DFT results

Formula  Space group  Case  Functional  Remark  Result
short-circuited Ru(0001)/Pca2_1-ZrO₂(111)/Ru(0001) heterostructure  -  6 cation planes thick, hcp Ru strained to fit the film, abrupt single-domain model, polarization counted from cubic fluorite, with 1/2 O removed and 1/2 F added for each outermost cation at its top interface, at the top electrode  r2SCAN+rVV10  this method missed its lab check; includes any change in the interface's bonding  change in the electron barrier on polarization switching (pointing away from the electrode minus toward it) -0.32 eV; effective screening length -0.039 Å
amorphous 1:3:6 indium-gallium-zinc oxide  -  Ga atom (with a share of the trapped electrons; neighbours O at 1.88, 1.90 and 1.90 Å; nearest metal Ga at 2.39 Å; 1.27 Å from the defect) at an O vacancy with one H 3.7 Å away (charge -1; as H on metal; the missing O was bonded to 1 Ga and 3 Zn; the metals nearest to the vacant site are Ga at 1.3 Å, Ga at 1.7 Å, Zn at 2.3 Å, Zn at 3.3 Å and Zn at 3.4 Å)  LAK ΔSCF on r2SCAN geometries  not checked against measurements; a learned potential made the glass; metals trap two of the electrons, and in HSE06 such forms are almost never as stable as charge +1; without the cell's charged background, about 0.2 eV higher per unit of positive charge  core-level Ga 2p binding-energy shift (relative to its element's mean in the defect-free film) -0.49 eV
CoSi₂  Fm3̄m  (111) cleavage through a layer of substitutional W on Co sites, CaF2-type structure, W areal density 2.05 nm⁻² or 1 per 4 in-plane primitive cells, neutral supercell, cut between layers spaced 1.53 Å, Si outermost on both faces  r2SCAN  -  traction (at a rigid opening of 0.25 Å) 25.7 GPa; traction (at a rigid opening of 0.45 Å) 29.4 GPa; traction (at a rigid opening of 0.65 Å) 26.5 GPa; traction (at a rigid opening of 0.9 Å) 20.1 GPa; traction (at a rigid opening of 1.4 Å) 8.85 GPa; traction (at a rigid opening of 2.2 Å) 2.60 GPa
alpha-cristobalite SiO₂ (101) surface carrying 4.9 × 10¹⁴ single silanols/cm²  -  band of the Si-O stretch of OH bonded to Si (2 modes per cell) at the reacting site after the step O-HfCl3* + NH3 → O-HfCl2(NH2)* + HCl (earlier: HfCl4 binds at O-H and loses Cl as HCl), 1.6 nm² supercell  PBEsol  not checked against measurements; another conformer than in r2SCAN+rVV10; the product may have lower forms; rough, from few k-points  infrared intensity (per cell, summed over both in-plane directions) 230 km/mol
monoclinic O₂Zr  P2₁/c  gallium–titanium defect pair (Ga_Zr–Ti_Zr), charge -1, atom: Ga with 6 O at 1.93 to 2.47 Å, part of the defect  PBEsol ΔSCF on r2SCAN geometries  such values missed their lab check, which had only other elements  core-level Ga 2p binding-energy shift (relative to Ga on Zr's site at charge -1) 0.03 eV
dissociation of adsorbed SiH₂I₂ into SiHI₂* and H* on Si-terminated MoSi₂(112) (tetragonal phase) bearing 2.4 (CH₃)₃CN per nm²  -  1.65 nm² surface supercell  harmonic transition-state theory on r2SCAN+rVV10//rev-vdW-DF2  the same calculation in rev-vdW-DF2 missed its lab check on clean surfaces' barriers; the barrier may be too low, as DFT didn't follow the whole path  log10 of the forward rate constant in s⁻¹ (200 °C) 7.6; log10 of the forward rate constant in s⁻¹ (300 °C) 8.6; log10 of the forward rate constant in s⁻¹ (400 °C) 9.3; log10 of the backward rate constant in s⁻¹ (300 °C, per site at unit coverages) -2.0; log10 of the reaction probability per collision from the gas (300 °C, if the layer doesn't block it) -4.8
H/Ge(100)-(2×1) with H-Ge-Ge-H dimers  -  etch step (*Ge)2(*GeH)Ge• + CH2F2(g) → (*Ge)2(*GeH)GeF + CH2F(g) (the dangling bond taking F from CH2F2), 1.28 nm² supercell  r2SCAN+rVV10  this method missed its lab check on barriers; semilocal DFT tends to lower or remove radicals' barriers  activation barrier (from the adsorbed state) 1.22 eV; transition-state energy (relative to the separated reactants) 1.00 eV; reverse barrier (from the adsorbed products) 0.96 eV; overall barrier (largest rise from any state to a later one, desorption included) 1.22 eV
single Pt adatom at a densely packed step edge of Ta(110)  -  -  RPBE  -  energy at the step's foot relative to the terrace -0.309 eV
one H sitting in an O vacancy of amorphous In-Sn oxide having In:Sn = 1:1  -  site-averaged value  r2SCAN  a learned potential made the glass; not checked against measurements; the RPA puts such levels lower in energy; some of its traps are shallow in r2SCAN, and may ionise in a larger cell; leaves out sites that trap nothing; at some sites another trap is over 1 eV lower  transition level below conduction band (+1/-1) -0.97 eV; transition level below conduction band (+1/-1, after any downhill hop at each charge) -1.33 eV
reaction Rh(MeCp)(chd)(g) + 6 NH3(g) → Rh(s) + C6H6(g) + 6 HCN(g) + 21/2 H2(g)  -  chd: 1,3-cyclohexadiene  r2SCAN+rVV10//rev-vdW-DF2  this method missed its lab check, putting depositions too far uphill  electronic reaction energy 14.10 eV; reaction free energy with each gas at 1 bar (200 °C) 4.95 eV; reaction free energy with each gas at 1 bar (300 °C) 3.54 eV; reaction free energy with each gas at 1 bar (400 °C) 2.11 eV
Al(C₂H₅)Cl₂* dissociation to Al(C₂H₅)Cl* + Cl* on the (110) face of Al-terminated D0₂₃ (ZrAl3-type) ZrAl₃  -  -  r2SCAN+rVV10//rev-vdW-DF2  the same calculation in rev-vdW-DF2 missed its lab check  activation barrier from the adsorbed reactant 0.16 eV; energy of the transition state relative to the gas-phase reactant -1.96 eV
abstraction B(CH₃)₃(g) + Cl(g) → B(CH₂)(CH₃)₂(g) + HCl(g)  -  -  ωB97X-D3(BJ)  -  C-H distance (reacting bond in the first reactant) 1.11 Å; C-H Mayer bond order (reacting bond in the first reactant) 0.91; Hirshfeld charge on the C at the reaction site in the first reactant -0.22 e
diffusive transport of tin along the Cu(111)/TiN(111) coincidence interface (TiN terminated by Ti)  -  4:3 coincidence cell, rotation angle 30°, TiN strained by -2.4% and -2.4%  RPBE  the same calculation in r2SCAN missed its lab check; an idealized interface  energy of the substitutional Sn above the most stable state of Sn there 0.00 eV; energy of the pair of substitutional Sn and a vacancy on Cu sites above the most stable state of Sn there 0.42 eV
MgO  Fm-3m  Ag on Mg's site, charge +1, spin 1, about Oh symmetry, nucleus: Mg with 6 O at 2.06 to 2.11 Å, 4.25 Å from the atom with the most spin, mean of 6 alike  HSE06  the isotropic part lacks core polarization  isotropic ²⁵Mg hyperfine coupling a -0.84 MHz; axial ²⁵Mg hyperfine coupling b (A∥ = a + 2b) -0.28 MHz
GeTe  R3m  polar rhombohedral structure, in compression along [0001], other stresses relaxed  RPBE  -  true compressive stress (at 0.8% compressive strain) 0.15 GPa; true compressive stress (at 2% compressive strain) 0.39 GPa; true compressive stress (at 4% compressive strain) 0.89 GPa; true compressive stress (at 6% compressive strain) 1.51 GPa
(110) surface of zinc blende (F-43m) GaN  -  Δμ_H2O = -1.0 eV (vs. the gas-phase H2O molecule, 0 K), most stable termination identified  r2SCAN+rVV10  not checked against measurements  water coverage 10.5 H2O per nm²
HfF4(100)  -  reaction Hf(tfac)2* + 2 F* → Hf vacancy + HfF2(tfac)2(g) (tfac = trifluoroacetylacetonate) at a top Hf atom (originally bonded to 6 F), 1.52 nm² cell  RPBE//r2SCAN+rVV10  not checked against measurements; a state may be metastable  desorption energy of the etch product -0.28 eV
the gas-phase reaction Hf(CH3O)(MeCp)2(CH3) + HOSiH2OSiH2OH → Hf(OSiH2OSiH2OH)(CH3O)(MeCp)(CH3) + MeCpH  -  path: direct proton transfer from the second OH; second reactant: a molecular model of a pair of neighbouring silanols; surface modeled: silica; MeCpH: 1-methylcyclopentadiene  PW6B95-D3(BJ)//ωB97X-D3(BJ)  not checked against measurements; part of the path wasn't followed, so the barrier may be higher  transition-state enthalpy at 298 K (relative to the separated reactants, singlet path, step 2 of 2) 21.9 kJ/mol
the reaction SiHCl3* → SiHCl2* + Cl* on Co/Si-terminated CoSi(100) precovered with 3.4 CO per nm²  -  1.17 nm² cell  optB88-vdW//rev-vdW-DF2  the same calculation in rev-vdW-DF2 missed its lab check on clean surfaces' barriers; only an estimate, as no saddle converged  reverse activation barrier from the separately adsorbed products 0.57 eV; energy of the transition state relative to the gas-phase reactant -1.19 eV
InP (F-43m) with Ca on 1.56% of the In sites (3.1×10²⁰ cm⁻³)  -  periodic array of neutral dopants, at the undoped r2SCAN+rVV10 lattice, no spin-orbit coupling  r2SCAN  not checked against measurements  Fermi level below the valence band edge 0.098 eV; Fermi level below the conduction band edge 1.196 eV
amorphous InGaZnO4 of low density (5.24 g/cm³)  -  H atom (neighbours In at 1.78 Å (which has 4 O), Zn at 1.88 Å (4 O); nearest O at 2.44 and 2.65 Å) at an O vacancy holding one H (charge 0; as H on metal; the missing O was bonded to 2 In and 2 Zn; nearest metals In at 2.0 Å, Zn at 2.2 Å, Zn at 2.2 Å, In at 2.2 Å and Ga at 2.7 Å)  HSE06 on r2SCAN geometries  a learned potential made the glass; it may ionize in a larger cell; this form is never the stable one in HSE06  net s spin on the atom (in its PAW sphere) 0.005 electrons
a-In-Zn-O (cation ratio In:Zn = 1:3)  -  Zn atom (bonded to 4 O; 2.81 Å from the defect) at an O vacancy (charge +2; the missing O was bonded to 4 Zn; nearest metals Zn at 2.2 Å, Zn at 2.4 Å, Zn at 2.5 Å, Zn at 2.8 Å and Zn at 3.5 Å)  LAK on r2SCAN geometries  such values missed their lab check; a learned potential made the glass  quadrupole coupling C_Q of ⁶⁷Zn 35.4 MHz
initially bare hexagonal La2O3(0001), after adsorbing 11.6 HBr per nm²  -  1.20 nm² cell  r2SCAN+rVV10  a rebuilt layer, which a real surface needn't reach  highest occupied level of the slab's upper half (relative to vacuum) -7.07 eV; lowest unoccupied level of the slab's upper half (relative to vacuum) -3.48 eV
diffusion of the pair of substitutional Al and a vacancy on Si sites along the coincidence interface of tetragonal WSi2(110) with Ti-terminated TiN(111)  -  4:9 coincidence cell, rotation angle 0.2°, TiN strained by 1.2% and 0.4%  r2SCAN  this method missed its lab check; an idealized interface  segregation energy from the same defect in bulk WSi2 (negative if bound) -0.47 eV
F/Si(100)-(2×1) (two F per dimer, one on each atom)  -  one impact of a neutral 50 eV Ar atom, impact at θi = 75°, aimed 0.63 Å off F lying 1.5 Å above the top and 1.83 Å off F lying 1.5 Å above the top, slab held at 0 K, depths counted downward from the highest host atom, negative above it  r2SCAN molecular dynamics  one trajectory, not a mean  distance from the projectile to its nearest atom (at 0.8 fs) 3.28 Å; distance from the projectile to its nearest atom (at 5 fs) 3.04 Å; distance from the projectile to its nearest atom (at 9.2 fs) 2.92 Å; distance from the projectile to its nearest atom (at 13.4 fs) 2.95 Å; distance from the projectile to its nearest atom (at 17.6 fs) 3.12 Å; distance from the projectile to its nearest atom (at 21.7 fs) 3.27 Å
bixbyite O₃Y₂  -  zirconium–vacancy defect pair (Zr_Y–V_O), -1 charge state, on the yttrium site with 6 oxygen neighbors between 2.25 and 2.33 Å  r2SCAN  the ground state's spin is unsure; the vacancy's electrons may be shared out unevenly  Bader charge of O (one atom 3.8 Å from the defect's centre) -1.48 e; Bader charge of Y (mean over 2 atoms 3.9 Å from the defect's centre) 2.20 e; Bader charge of Y (one atom 4.0 Å from the defect's centre) 2.21 e; Bader charge of Y (one atom 4.5 Å from the defect's centre) 2.11 e; Bader charge of Y (one atom 4.6 Å from the defect's centre) 2.12 e; Bader charge of O (one atom 4.8 Å from the defect's centre) -1.48 e
a-In-Zn-O (cation ratio In:Zn = 5:1)  -  O atom (bonded to 3 In; 3.09 Å from the defect) at interstitial H (charge -1; as H on metal; nearest metals Zn at 1.7 Å, In at 2.2 Å, In at 2.4 Å, Zn at 3.1 Å and In at 3.1 Å)  HSE06 on r2SCAN geometries  such values missed their lab check; a learned potential made the glass; usually not the lowest form at this charge; includes a lasting rearrangement of the glass  quadrupole coupling C_Q of ¹⁷O 4.91 MHz
amorphous Ga-Zn oxide (Ga:Zn = 2:1)  -  Ga atom (bonded to 5 O at 1.87 to 2.03 Å), defect-free, quenched sample 8  r2SCAN with semicore states  such values missed their lab check; a learned potential made the glass  quadrupole coupling C_Q of ⁷¹Ga -10.3 MHz
hydroxylated α-Al2O3(0001), with 15.3 bridging OH per nm²  -  band of the antisymmetric Si-O stretch of O bonded to two Al and Si (mixed with the rock of CH3 bonded to Si; one mode per cell) at the reacting site after the step O-H* + O-SiMe2(NMe2)* → (O)2SiMe2* + HNMe2 (earlier: SiMe2(NMe2)2 binds at O-H and loses NMe2 as HNMe2), 1.4 nm² cell  r2SCAN+rVV10  such values missed their lab check in r2SCAN+rVV10; the product may have lower forms  harmonic wavenumber 893 cm-1; harmonic wavenumber with D in place of H 873 cm-1
formation of [SbCl₂]⁻ together with rearranged [NiPr₂]⁺ by electron impact on SbCl₂(NiPr₂)(g)  -  -  ωB97M-V//ωB97X-D3(BJ)  not checked against measurements; a ground state's spin is unsure  thermochemical threshold energy at 0 K 5.10 eV
amorphous HfO2 with 6.7 OH per nm²  -  surface O atom (bonded to H and Hf, and to Al of the adsorbate; accepting an H bond from O; 2.0 Å below the adsorbate-free surface's top heavy atom) beside the adsorbed product of the step O-H* + AlMe2(OiPr) → O-AlMe(OiPr)* + CH4, coverage 0.84 per nm²  r2SCAN ΔSCF on r2SCAN+rVV10 geometries  its lab check passed, but had no case like this; one small patch, and a learned potential made the glass; the product may have lower forms  core-level O 1s binding energy (from the vacuum level of the adsorbate-free surface, calibrated to one measured line) 536.68 eV; core-level O 1s binding-energy shift (relative to the substrate's own line) 2.33 eV; initial-state part of the O 1s shift (relative to the substrate's own line) 1.08 eV; final-state (screening) part of the O 1s shift (relative to the substrate's own line) 1.25 eV
InP  -  oxygen–hydrogen defect pair (O_P–Hᵢ), charge state +2, Cs symmetry  PBEsol at r2SCAN's lattice  the structure may be metastable in r2SCAN  bond length O-H (at the defect, 64-site cell, one k-point) 0.987 Å